First-principles data

| compound | symmetry | theory | calculated band gap Eg [eV] |
|---|---|---|---|
| ScCuSe2 | R-3m | DFT (PBEsol) | 0.71 |